{"compound": "As4S3O", "space_group": "P1", "method": "DFT (LDA)", "remark": "doubtful: it includes the strain energy of another functional's geometry", "mixing energy relative to AsS and AsO in the C2/m structure [meV/atom]": 3.823}